Simulation summary

Crystal; Symmetry; Theory; Magnetic moment [μB/atom]
nickel neptunium oxide (NiNp₃O₁₀); No. 2; r2SCAN; 0.00
TiFe₂Zn intermetallic; No. 123; r2SCAN; 0.70